Simulation summary

r2SCAN molecular dynamics predicts that one impact of a neutral 14.3 eV Xe atom on clean (111)-oriented platinum surface (45° off-normal incidence, aimed along a line 0.94 Å from one top-layer Pt atom and 1.90 Å from another, substrate temperature 0 K, depths relative to the highest substrate atom, negative above it) (remark: one trajectory, not a mean) has a projectile depth position (t = 90.4 fs) of -1.65 angstrom, a projectile depth position (t = 101.5 fs) of -1.58 angstrom, a projectile depth position (t = 130.6 fs) of -1.87 angstrom, a projectile depth position (t = 170.1 fs) of -2.58 angstrom, a projectile depth position (t = 228.3 fs) of -3.73 angstrom and a projectile depth position (t = 267.2 fs) of -4.49 angstrom.
r2SCAN molecular dynamics gives one impact of a neutral 15 eV He atom on clean (100)-oriented tungsten surface (target at 0 K, bombarded at normal incidence, line of incidence 0.55 Å from W in the surface plane and 1.49 Å from W 1.5 Å beneath it, depth zero at the highest host atom, negative on the vacuum side) (remark: one trajectory, not a mean) a projectile depth position (t = 14.3 fs) of -1.13 angstrom, a projectile depth position (t = 17 fs) of -1.42 angstrom, a projectile depth position (t = 22 fs) of -2.06 angstrom, a projectile depth position (t = 27 fs) of -2.71 angstrom, a projectile depth position (t = 29.5 fs) of -3.05 angstrom and a projectile depth position (t = 34.5 fs) of -3.72 angstrom.
r2SCAN molecular dynamics predicts that one impact of a neutral 50 eV Ar atom on Cl/Si(100)-(2×1) (two Cl per dimer, one on each atom) (incident at 75° from the normal, on a line that passes 1.52 Å from Cl 1.9 Å above the top and 0.90 Å from Cl 1.9 Å above the top, slab at 0 K, depths below the host's highest atom, negative above it) (remark: one trajectory, not a mean) has a projectile depth position (t = 25.9 fs) of -4.54 angstrom, a projectile depth position (t = 30.1 fs) of -4.38 angstrom, a projectile depth position (t = 51.1 fs) of -3.62 angstrom, a projectile depth position (t = 58 fs) of -3.44 angstrom, a projectile depth position (t = 68.8 fs) of -3.42 angstrom and a projectile depth position (t = 96.5 fs) of -4.37 angstrom.
r2SCAN molecular dynamics gives one impact of a neutral 5 eV F atom on HfO2(-111) (monoclinic, clean surface) (normal incidence, impact parameters 0.80 Å to O (1.2 Å deep) and 1.59 Å to Hf (1.2 Å deep), slab at 0 K, depth measured from the topmost host atom, positive inward) (remark: one trajectory, not a mean) a projectile depth position (t = 1.2 fs) of -2.46 angstrom, a projectile depth position (t = 9.8 fs) of -1.83 angstrom, a projectile depth position (t = 18.2 fs) of -1.20 angstrom, a projectile depth position (t = 26.6 fs) of -0.57 angstrom, a projectile depth position (t = 35.6 fs) of 0.05 angstrom and a projectile depth position (t = 41.1 fs) of 0.27 angstrom.